DFT results

a-Si5Te32Se63
functional: r2SCAN+rVV10
remark: a learned potential made the glass
ρ: 4.745 g/cm³
Young's modulus of elasticity: 16.3 GPa
mean coordination number ⟨r⟩: 2.19
bond length averaged over all bonds: 2.505 Å
formation energy per atom: 0.0305 eV atom⁻¹

amorphous 50.3ZrO2·47.2TiO2·2.6Al2O3
functional: r2SCAN+rVV10
remark: a learned potential made the glass
ρ: 4.726 g/cm³
Young's modulus of elasticity: 128 GPa
cation coordination number (mean): 6.11
bond length averaged over all bonds: 2.044 Å
formation energy per atom: -3.47 eV atom⁻¹

a-Ge20Si10Sb40S30
functional: r2SCAN+rVV10
remark: a learned potential made the glass
ρ: 4.445 g/cm³
Young's modulus of elasticity: 30.0 GPa
mean coordination number ⟨r⟩: 3.04
bond length averaged over all bonds: 2.544 Å
formation energy per atom: -0.140 eV atom⁻¹

amorphous Ni50W32B18
functional: DFT (r2SCAN)
remark: a learned potential made the glass
ρ: 13.05 g/cm³
mean coordination number ⟨r⟩: 11.9
bond length averaged over all bonds: 2.519 Å
formation energy per atom: 0.0498 eV atom⁻¹

amorphous Ge50Sb10Sn5Te35
functional: r2SCAN+rVV10
remark: a learned potential made the glass
ρ: 5.633 g/cm³
Young's modulus of elasticity: 38.1 GPa
mean coordination number ⟨r⟩: 3.24
bond length averaged over all bonds: 2.670 Å
formation energy per atom: 0.0731 eV atom⁻¹

amorphous 42.7La2O3·16.2Nb2O5·29.1SiO2·12Bi2O3
functional: r2SCAN+rVV10
remark: a learned potential made the glass
ρ: 5.852 g/cm³
Young's modulus of elasticity: 71.3 GPa
cation coordination number (mean): 6.00
bond length averaged over all bonds: 2.278 Å
formation energy per atom: -3.18 eV atom⁻¹

amorphous 72.2La2O3·13Sc2O3·14.8ZrO2
functional: r2SCAN+rVV10
remark: a learned potential made the glass
ρ: 5.970 g/cm³
Young's modulus of elasticity: 91.0 GPa
cation coordination number (mean): 6.37
bond length averaged over all bonds: 2.393 Å
formation energy per atom: -3.70 eV atom⁻¹

a-Ge36As6Se49S9
functional: r2SCAN+rVV10
remark: a learned potential made the glass
ρ: 4.210 g/cm³
Young's modulus of elasticity: 21.7 GPa
mean coordination number ⟨r⟩: 2.75
bond length averaged over all bonds: 2.387 Å
formation energy per atom: -0.172 eV atom⁻¹

amorphous Al58Hf31Ti11 oxide
functional: r2SCAN+rVV10
remark: a learned potential made the glass
ρ: 5.613 g/cm³
Young's modulus of elasticity: 151 GPa
cation coordination number (mean): 5.27
bond length averaged over all bonds: 1.939 Å
formation energy per atom: -3.39 eV atom⁻¹

a-Hf0.71Si0.2Al0.09O0.782N0.782
functional: r2SCAN+rVV10
remark: a learned potential made the glass
ρ: 8.411 g/cm³
Young's modulus of elasticity: 167 GPa
cation coordination number (mean): 5.45
bond length averaged over all bonds: 2.062 Å
formation energy per atom: -2.50 eV atom⁻¹

a-Ge10Se90
functional: r2SCAN+rVV10
remark: a learned potential made the glass
ρ: 4.217 g/cm³
Young's modulus of elasticity: 12.2 GPa
mean coordination number ⟨r⟩: 2.20
bond length averaged over all bonds: 2.368 Å
formation energy per atom: 9.53e-05 eV atom⁻¹

a-Ge50Sb8P11S31
functional: r2SCAN+rVV10
remark: a learned potential made the glass
ρ: 4.202 g/cm³
Young's modulus of elasticity: 47.8 GPa
mean coordination number ⟨r⟩: 3.23
bond length averaged over all bonds: 2.428 Å
formation energy per atom: -0.0302 eV atom⁻¹

amorphous 53.3HfO2·24.4SrO·11.1La2O3·11.1BaO
functional: r2SCAN+rVV10
remark: a learned potential made the glass
ρ: 7.089 g/cm³
Young's modulus of elasticity: 88.3 GPa
cation coordination number (mean): 6.28
bond length averaged over all bonds: 2.353 Å
formation energy per atom: -3.59 eV atom⁻¹

a-Ag5Ge13Sb21Se61
functional: r2SCAN+rVV10
remark: a learned potential made the glass
ρ: 5.062 g/cm³
Young's modulus of elasticity: 21.0 GPa
mean coordination number ⟨r⟩: 2.78
bond length averaged over all bonds: 2.557 Å
formation energy per atom: -0.172 eV atom⁻¹

a-Hf0.7Al0.25Si0.05O0.75N0.75
functional: r2SCAN+rVV10
remark: a learned potential made the glass
ρ: 8.281 g/cm³
Young's modulus of elasticity: 162 GPa
cation coordination number (mean): 5.34
bond length averaged over all bonds: 2.064 Å
formation energy per atom: -2.53 eV atom⁻¹

amorphous Sb46Ge10Se44
functional: r2SCAN+rVV10
remark: a learned potential made the glass
ρ: 5.351 g/cm³
Young's modulus of elasticity: 23.9 GPa
mean coordination number ⟨r⟩: 2.75
bond length averaged over all bonds: 2.668 Å
formation energy per atom: -0.0888 eV atom⁻¹

amorphous 83.7SiO2·11.6Al2O3·4.7Y2O3
functional: a learned potential
ρ: 2.494 g/cm³
number density of atoms: 68.75 atoms/nm³
mean coordination number (CN) of cations: 4.209

Co64Fe15Y6B15 metallic glass
functional: DFT (r2SCAN)
remark: a learned potential made the glass
ρ: 7.816 g/cm³
mean coordination number ⟨r⟩: 12.1
bond length averaged over all bonds: 2.504 Å
formation energy per atom: 0.00639 eV atom⁻¹

a-Si0.545Al0.405Y0.05O1.289N0.322
functional: a learned potential
ρ: 2.808 g/cm³
number density of atoms: 79.12 atoms/nm³
mean coordination number (CN) of cations: 4.23

amorphous 54.5SiO2·25.4Al2O3·20.1SrO
functional: a learned potential
ρ: 2.848 g/cm³
number density of atoms: 71.41 atoms/nm³
mean coordination number (CN) of cations: 4.574

a-Mo32W18Ti10B40
functional: DFT (r2SCAN)
remark: a learned potential made the glass
ρ: 10.07 g/cm³
mean coordination number ⟨r⟩: 11.4
bond length averaged over all bonds: 2.574 Å
formation energy per atom: -0.141 eV atom⁻¹

amorphous Sb32Ge25Ga13Se30
functional: r2SCAN+rVV10
remark: a learned potential made the glass
ρ: 5.398 g/cm³
Young's modulus of elasticity: 39.4 GPa
mean coordination number ⟨r⟩: 3.27
bond length averaged over all bonds: 2.613 Å
formation energy per atom: -0.111 eV atom⁻¹

amorphous Ge25Ga15Si10S50
functional: a learned potential
ρ: 3.190 g/cm³
number density of atoms: 40.49 atoms/nm³
average coordination: 3.106

amorphous 78ZnO·17WO3·5SiO2
functional: r2SCAN+rVV10
remark: a learned potential made the glass
ρ: 5.815 g/cm³
Young's modulus of elasticity: 75.7 GPa
cation coordination number (mean): 4.45
bond length averaged over all bonds: 1.945 Å
formation energy per atom: -1.86 eV atom⁻¹